First-principles data

LAK on r²SCAN geometries gives a Zn atom (neighbours O at 1.88, 1.99 and 2.01 Å; nearest metal Ga at 2.70 Å; 1.94 Å from the defect) at an O vacancy with one H 3.4 Å away (charge 0; as H on metal; the missing O was bonded to 1 Ga and 3 Zn; the metals nearest to the vacant site are Ga at 1.6 Å, Zn at 1.9 Å, Zn at 2.4 Å, Zn at 2.5 Å and Zn at 3.3 Å) in amorphous gallium zinc oxide with an atomic Ga:Zn ratio of 1:5 (remark: not checked against measurements; a learned potential made the glass; the structure isn't a minimum in HSE06; the isotropic part lacks core polarization; this form is never the stable one in HSE06) an isotropic ⁶⁷Zn hyperfine coupling of 126 MHz, a principal ⁶⁷Zn hyperfine value (smallest in size) of 113 MHz, a principal ⁶⁷Zn hyperfine value (middle in size) of 117 MHz and a principal ⁶⁷Zn hyperfine value (largest in size) of 147 MHz.
r²SCAN predicts that a Zn atom (neighbours O at 1.90, 1.99 and 2.12 Å; H at 1.76 Å; nearest metal Ga at 2.86 Å; 1.76 Å from the defect) at an O vacancy holding one H (charge 0; as H on metal; the missing O was bonded to 1 Ga and 2 Zn; nearest metals Ga at 1.9 Å, Zn at 1.9 Å, Zn at 2.2 Å, Zn at 3.4 Å and Ga at 3.8 Å) in amorphous-phase InGaZnO4 (remark: not checked against measurements; a learned potential made the glass; it may ionize in a larger cell; the isotropic part lacks core polarization; this form is never the stable one in HSE06) has an isotropic ⁶⁷Zn hyperfine coupling of 35.0 MHz, a principal ⁶⁷Zn hyperfine value (smallest in size) of 32.1 MHz, a principal ⁶⁷Zn hyperfine value (middle in size) of 33.7 MHz and a principal ⁶⁷Zn hyperfine value (largest in size) of 39.3 MHz.
LAK on r²SCAN geometries gives a Zn atom (neighbours O at 1.96, 1.99 and 2.36 Å; nearest metal Zn at 2.86 Å; 1.81 Å from the defect) with the most spin in its sphere at an O vacancy (charge +1; the missing O was bonded to 2 Ga and 2 Zn; nearest metals Zn at 1.8 Å, Zn at 1.8 Å, Ga at 2.1 Å, Ga at 2.4 Å and Ga at 3.5 Å) in amorphous Ga-Zn oxide (Ga:Zn = 2:1) (remark: not checked against measurements; a learned potential made the glass; the isotropic part lacks core polarization; this form is never the stable one in HSE06) an isotropic ⁶⁷Zn hyperfine coupling of 467 MHz, a principal ⁶⁷Zn hyperfine value (smallest in size) of 455 MHz, a principal ⁶⁷Zn hyperfine value (middle in size) of 459 MHz and a principal ⁶⁷Zn hyperfine value (largest in size) of 487 MHz.
r²SCAN predicts that a Zn atom (neighbours O at 1.96, 2.06, 2.12 and 2.22 Å; H at 1.73 Å; nearest metal In at 2.87 Å; 1.73 Å from the defect) at an O vacancy with one H 2.3 Å away (charge 0; as H on metal; the missing O was bonded to 2 In and 1 Ga; the metals nearest to the vacant site are Ga at 1.6 Å, In at 1.9 Å, In at 3.3 Å, In at 3.4 Å and Ga at 3.6 Å) in amorphous 2:3:1 indium-gallium-zinc oxide (remark: not checked against measurements; a learned potential made the glass; the isotropic part lacks core polarization; this form is never the stable one in HSE06) has an isotropic ⁶⁷Zn hyperfine coupling of 8.5 MHz, a principal ⁶⁷Zn hyperfine value (smallest in size) of 7.5 MHz, a principal ⁶⁷Zn hyperfine value (middle in size) of 8.1 MHz and a principal ⁶⁷Zn hyperfine value (largest in size) of 9.9 MHz.